| compound | system | method | remark | lower bound on the uptake rate on Cu(111) relative to that on SiO<sub>2</sub> at 400 °C, as log10 | lower bound on the uptake rate on Cu(111) relative to that on SiO<sub>2</sub> at 550 °C, as log10 | log10(uptake rate on Cu(111) / uptake rate on SiO<sub>2</sub>) at 400 °C, upper limit | log10(uptake rate on Cu(111) / uptake rate on SiO<sub>2</sub>) at 550 °C, upper limit |
|---|---|---|---|---|---|---|---|
| bare Cu(111) versus amorphous SiO2 with 4.1 OH per nm² | initial uptake of WCl5 with no inhibitor, precursor at 10 Pa | transition-state theory on rev-vdW-DF2//r2SCAN+rVV10 (no better than guessing on published processes) | this method missed its lab check on sticking probabilities; first steps on ideal surfaces, not a film's selectivity; one patch of a glass that a learned potential made; the limits are for a further step that takes 1 s or no time; the slab has a lower form; this approach missed its lab check on selectivity; uptake on Cu(111) may be too high | -0.2 | -2.5 | 2.0 | 2.3 |